DFT results

## SiHMe3 adsorbed on bare TiN(111), ending in Ti, molecular adsorption, coverage 1.08 nm⁻²
r2SCAN+rVV10 results
remark: the slab's magnetism is unchecked; the slab's magnetism is probably much exaggerated; at best metastable, as a reacted form is lower in r2SCAN+rVV10
Q_Bader(adsorbate), net: -0.43 e
change in work function on adsorption (ΔΦ): -1.01 eV
absolute value of the Hirshfeld magnetic moment on the adsorbate: 0.10 μB

## H adatom on Ru(0001) already carrying 2.0 CH2CHCHCH2 species/nm², cell cross-section 1.02 nm^2
rev-vdW-DF2 results
adsorbate net charge from Bader charge analysis: -0.28 e
ΔΦ_ads: 0.00 eV
highest harmonic vibrational frequency of the adsorbate: 1105 1/cm

## CH2CHC(O)CHCHCHC_ads on rhodium (111)
rev-vdW-DF2 results
adsorbate net charge from Bader charge analysis: -0.81 e
adsorption-induced work function change at a coverage of one adsorbate per 1.01 nm²: -0.86 eV
highest harmonic vibrational frequency of the adsorbate: 3046 1/cm

## SiH3(NMe2) adsorbed on bare α-quartz SiO2(0001), closed by siloxane bridges, molecular adsorption, coverage 0.70 nm⁻²
r2SCAN+rVV10 results
Q_Bader(adsorbate), net: 0.03 e
adsorption-induced vacuum level shift: -0.08 eV

## adsorbed IrCl on Ir(111) with preadsorbed CO at 7.8 per nm², cell cross-section 1.03 nm^2
rev-vdW-DF2 results
remark: the layer rearranges into a higher form than its reference, and a lower one may exist
adsorbate net charge from Bader charge analysis: -0.09 e
ΔΦ_ads: -0.02 eV
highest harmonic vibrational frequency of the adsorbate: 396 1/cm

## EtSH adsorbed on Mo(110), with half a layer of O in threefold hollows (2×1), molecular adsorption, coverage 0.89 nm⁻²
r2SCAN+rVV10 results
remark: at best metastable, as a reacted form is lower in r2SCAN+rVV10
Q_Bader(adsorbate), net: 0.04 e
change in work function on adsorption (ΔΦ): -1.12 eV

## CoO(EtCp) adsorbed on Co(0001)
rev-vdW-DF2 results
adsorbate net charge from Bader charge analysis: -0.57 e
adsorption-induced work function change at a coverage of one adsorbate per 0.85 nm²: -1.14 eV
highest harmonic vibrational frequency of the adsorbate: 3142 1/cm

## CH3NCH2CHN(CH3)CH3 on Ni/Si-terminated NiSi(111)
rev-vdW-DF2 results
adsorbate net charge from Bader charge analysis: -1.37 e
adsorption-induced work function change at a coverage of one adsorbate per 1.16 nm²: -1.25 eV
highest harmonic vibrational frequency of the adsorbate: 3048 1/cm

## SiBr3 adsorbed on C49 TiSi2(021) with Si termination (a < c < b setting)
rev-vdW-DF2 results
remark: some starts fell apart, so it may be short-lived
adsorbate net charge from Bader charge analysis: -0.30 e
adsorption-induced work function change at a coverage of one adsorbate per 1.36 nm²: 0.04 eV
highest harmonic vibrational frequency of the adsorbate: 417 1/cm

## Hf(NEtMe)4 adsorbed on hydroxylated monoclinic ZrO2(-111), with 4.5 bridging OH per nm², molecular adsorption, coverage 0.75 nm⁻²
r2SCAN+rVV10 results
remark: at best metastable, as a reacted form is lower in r2SCAN+rVV10; a bond of the surface opens
Q_Bader(adsorbate), net: 0.04 e
adsorption-induced vacuum level shift: -0.14 eV

## adsorbed SiH2Cl2 on CoSi(100) (mixed Co/Si termination, Cl precoverage 8.5 nm⁻²), cell cross-section 1.17 nm^2
rev-vdW-DF2 results
remark: the surface itself rearranges; it may split as it lands
adsorbate net charge from Bader charge analysis: 0.01 e
ΔΦ_ads: -0.24 eV
highest harmonic vibrational frequency of the adsorbate: 2219 1/cm

## MeSO3H adsorbed on amorphous HfO2 with 6.7 OH per nm², coverage 0.84 per nm², intact
r2SCAN+rVV10 results
remark: one small patch, and a learned potential made the glass; at best metastable, as a reacted form is lower in r2SCAN+rVV10
Q_Bader(adsorbate), net: -0.09 e
adsorption-induced vacuum level shift: 0.59 eV

## surface-bound Mo(NH)I2 on (001)-oriented, Mo/N-terminated beta-phase Mo2N
rev-vdW-DF2 results
remark: the program warned about an electronic state; some starts fell apart, so it may be short-lived
adsorbate net charge from Bader charge analysis: -0.96 e
adsorption-induced work function change at a coverage of one adsorbate per 1.08 nm²: -0.07 eV
highest harmonic vibrational frequency of the adsorbate: 3336 1/cm

## Mo(NtBu)2(NMe2)2 adsorbed on hydroxylated α-Al2O3(0001), with 15.3 bridging OH per nm², molecular adsorption, coverage 0.73 nm⁻²
r2SCAN+rVV10 results
Q_Bader(adsorbate), net: 0.01 e
adsorption-induced vacuum level shift: -0.10 eV

## HNMe2 adsorbed on hydroxylated rutile SnO2(110), with 4.7 terminal OH and 4.7 bridging OH per nm², molecular adsorption, coverage 0.78 nm⁻²
r2SCAN+rVV10 results
Q_Bader(adsorbate), net: 0.08 e
adsorption-induced vacuum level shift: -0.37 eV

## MeCHO adsorbed on Si(100)-(2×1), with one Cl on each dimer atom, molecular adsorption, coverage 0.85 nm⁻²
r2SCAN+rVV10 results
remark: at best metastable, as a reacted form is lower in r2SCAN+rVV10
Q_Bader(adsorbate), net: 0.00 e
adsorption-induced vacuum level shift: 0.09 eV

## SiH2Cl2 on clean Cu(100), molecular adsorption, coverage 0.99 nm⁻²
r2SCAN+rVV10 results
remark: at best metastable, as a reacted form is lower in r2SCAN+rVV10
Q_Bader(adsorbate), net: -0.40 e
change in work function on adsorption (ΔΦ): 0.29 eV

## Hf(NH3)Br4 adsorbed on Hf/N-terminated HfN(100)
rev-vdW-DF2 results
remark: the program warned about an electronic state
adsorbate net charge from Bader charge analysis: -0.89 e
adsorption-induced work function change at a coverage of one adsorbate per 1.03 nm²: -0.25 eV
highest harmonic vibrational frequency of the adsorbate: 3454 1/cm

## Al(iPr-amd) adsorbed on Al/Co-terminated CoAl(110), iPr-amd: N,N'-diisopropylacetamidinate
rev-vdW-DF2 results
adsorbate net charge from Bader charge analysis: 0.90 e
adsorption-induced work function change at a coverage of one adsorbate per 1.6 nm²: -1.13 eV
highest harmonic vibrational frequency of the adsorbate: 3066 1/cm

## CoCl adsorbed on Si-terminated CoSi2(111) precovered with 2.7 Co per nm², 1.12 nm² cell
rev-vdW-DF2 results
remark: the program warned about an electronic state
adsorbate net charge from Bader charge analysis: -0.57 e
ΔΦ_ads: 0.18 eV
highest harmonic vibrational frequency of the adsorbate: 227 1/cm